| Compound | Symmetry | Functional | Lattice constant a [Å] | Unit-cell edge length c [Å] | ρ [g/cm³] | Mean NN distance [Å] |
|---|---|---|---|---|---|---|
| tetragonal VMnP | P4/nmm | DFT (PBE) | 3.474 | 6.071 | 6.202 | 2.370 |